The reaction O-Si(nPr)Cl2* + H → O-SiCl2* + C3H8 (ligand's removal by a hydrogen atom; following O-H* + Si(nPr)Cl3 → O-Si(nPr)Cl2* + HCl; the grafted Si is bonded to one O of the surface) on SiO₂(101) surface (α-cristobalite) bearing 4.9 OH/nm² as single silanols (slab model with a 1.63 nm² lateral cell) was studied in r²SCAN+rVV10 (remark: not checked against measurements), where its adsorption energy before reaction (negative if bound) equals -0.01 eV, its reaction energy (from the separated reactants to the separated products) equals -0.45 eV, its reaction energy (from the separated reactants to the adsorbed products, before desorption) equals -0.69 eV and its desorption energy of the gaseous product equals 0.24 eV.

Within HSE06-D3(BJ)//r²SCAN+rVV10 with a ωB97M-V cluster correction, the etch step (*Si)(*SiF)2SiF + MeOH(g) → (*Si)(*SiF)2Si(OCH3) + HF(g) (MeOH replacing F) on F-Si(110) surface with each top Si atom singly terminated (simulation box with 1.25 nm² in-plane area) (remark: not checked against measurements) is found to have an adsorption energy before reaction (negative if bound) of -0.50 eV, a reaction energy (from the separated reactants to the separated products) of 0.09 eV, a reaction energy (from the separated reactants to the adsorbed products, before desorption) of 0.21 eV and a desorption energy of the gaseous product of -0.13 eV.